Within DFT-r2SCAN, titanium aluminum germanide (TiAlGe) [P4/nmm, tetragonal] is found to have a NN Al–Ge separation of 2.51 Å and a NN Ti–Ge separation of 2.71 Å.

Ca6Rh5O15 [R32] was studied in DFT-r2SCAN, where its NN Rh–O separation equals 2.00 Å and its NN Ca–O separation equals 2.31 Å.

Y3CoZn intermetallic [C2/m, monoclinic] was studied in DFT-r2SCAN, where its nearest-neighbour Co–Co distance equals 2.27 Å, its nearest-neighbour Zn–Zn distance equals 2.54 Å and its NN Y–Co separation equals 2.76 Å.

HfRhPdCu intermetallic [F-43m, cubic] was studied in DFT-r2SCAN, where its NN Hf–Pd separation equals 2.70 Å, its NN Hf–Rh separation equals 2.70 Å and its NN Rh–Cu separation equals 2.70 Å.

rubidium sodium lithium telluride (Rb2NaLiTe2) [Ibam, orthorhombic] was studied in r2SCAN+rVV10, where its NN Li–Te separation equals 2.92 Å, its NN Na–Te separation equals 3.08 Å and its NN Rb–Te separation equals 3.65 Å.

Within r2SCAN+U+rVV10, Li3Tl3VCl8 [R-3m] is found to have a NN V–Cl separation of 2.52 Å, a NN Li–Cl separation of 2.57 Å and a NN Tl–Cl separation of 3.14 Å.

Within DFT-r2SCAN, Rb2NaRh3F12 [R-3m] is found to have a NN Rh–F separation of 1.96 Å, a NN Na–F separation of 2.25 Å and a NN Rb–F separation of 2.90 Å.

rubidium lead plutonium bromide (RbPb2PuBr8) [P2/m, monoclinic] was studied in r2SCAN+U, where its NN Pu–Br separation equals 2.87 Å, its NN Pb–Br separation equals 2.96 Å and its NN Rb–Br separation equals 3.33 Å.